Simulation summary

* In1 Se1, isolated sheet, +2.4% in-plane biaxial strain: rSCAN electron affinity 4.8 eV
* As4S3Se3, sheet: PBE+D3 (remark: doubtful) electron affinity 4.7 eV
* O2 Pb1 Sn1, isolated sheet: DFT (PBE) electron affinity 2.2 eV
* Cd1 O6 Pb5, isolated sheet, in-plane uniaxial ε = +0.5%, ⊥ shortest lattice translation: DFT (PBEsol) (remark: doubtful) electron affinity 2.3 eV
* Ge1 Sc2 Se2 Te2, isolated sheet: HSEsol (remark: doubtful) electron affinity 5.7 eV
* Mo2 S3 Se1, isolated sheet, +0.8% in-plane biaxial strain: HSE03 (remark: doubtful) electron affinity 3.8 eV
* MoWTe4, sheet: optB86b-vdW electron affinity 3.8 eV
* Bi1 Cl3, isolated sheet: DFT (PBEsol) electron affinity 4.3 eV
* Ge1 Sb2 Se4, isolated sheet, in-plane uniaxial ε = -1%, ⊥ shortest lattice translation: HSEsol (remark: doubtful) electron affinity 4.8 eV
* Pt1 Te2, isolated sheet, uniaxial Δa/a0 = +0.75%, with a the shortest lattice vector: DFT (PBEsol) electron affinity 4.1 eV
* As1 Bi2 Sb1 Se3 Te3, isolated sheet, -2% in-plane biaxial strain: DFT (PBEsol) (remark: doubtful) electron affinity 4.5 eV
* W2MoS3Se3, sheet: DFT (PBE) (remark: doubtful) electron affinity 3.6 eV
* Cd1 Cl4 Mg1, isolated sheet, in-plane uniaxial ε = +4%, ⊥ shortest lattice translation: DFT (PBEsol) electron affinity 3.7 eV
* NiClI, sheet: LDA+U (remark: doubtful) electron affinity 5.5 eV
* Cl2 Co1, isolated sheet, +3.6% in-plane biaxial strain: RPBE electron affinity 5.8 eV
* Al1 Ge2 S5 Sb1, isolated sheet, -0.8% in-plane biaxial strain: hybrid DFT (HSE06) (remark: doubtful) electron affinity 4.1 eV
* Bi1 Sb3 Se2 Te4, isolated sheet: DFT (LDA) electron affinity 4.8 eV
* Bi2 Ge1 Se1 Te3, isolated sheet: DFT (PBE) (remark: doubtful) electron affinity 5.1 eV
* Al1 As2 B1, isolated sheet: DFT (r2SCAN) electron affinity 3.5 eV
* GeTe, sheet: rVV10 electron affinity 3.5 eV
* Sn2SO, sheet: PBE+D3(BJ) (remark: doubtful) electron affinity 3.5 eV
* Ge1 Sb2 Se1 Te3, isolated sheet: HSE06@PBE (remark: doubtful) electron affinity 4.5 eV
* PtSSe, sheet, +3% biaxial strain in its plane: DFT (PBEsol) electron affinity 4.5 eV
* S2 Se2 Sn1 Zr1, isolated sheet, uniaxial Δa/a0 = +1%, with a the shortest lattice vector: HSE03 (remark: doubtful) electron affinity 6.2 eV